Task: estimate the DD-RSH-CAM result for a Na-on-Ti substitution in rhombohedral BTO (space group R3m).
Answer: d_min(Na–O), q = +1 2.07 angstrom, Na dopant offset from the lattice site at q = +1 0.22 angstrom, d_min(Na–O), q = -1 2.22 angstrom, Na dopant offset from the lattice site at q = -1 0.21 angstrom, d_min(Na–O), q = -3 2.24 angstrom and Na dopant offset from the lattice site at q = -3 0.19 angstrom